We ran HISS on an O vacancy near the interface of amorphous Al2O3 on amorphous SiO2 (6.1 Å into the amorphous SiO2 from interface 1, total charge 0, reaction: among the atoms of Si-Si + a free H atom, a step that forms Si-H) (remark: one path at one site in one model; not checked against measurements) and found that its initial-state total energy relative to the neutral site and atomic H in vacuum is 0.01 eV and its final-state energy referenced to the neutral site and a free hydrogen atom is -3.54 eV.
When V_O near the interfaces of SiO₂ on the two polar faces of 4H-SiC (3.5 Å into the amorphous SiO2 from interface 1, the Si face, (0001), of 4H-SiC against SiO2, total charge 0, reaction: Si-Si + a free H atom → Si• + H-Si, or a bridge of H) is calculated with r2SCAN+rVV10 (remark: one path at one site in one model; the start is hardly a minimum; the reactants have a lower arrangement; not checked against measurements), the initial-state total energy relative to the neutral site and atomic H in vacuum is 0.16 eV.